When one more I atom on Al<sub>3</sub>Sc(111) with Al/Sc termination and 6.0 I per nm² already adsorbed (A = 1.16 nm²) is calculated with rev-vdW-DF2, the shortest I–Al bond length between adsorbate and surface is 2.81 angstrom and the shortest I–Sc bond length between adsorbate and surface is 2.98 angstrom.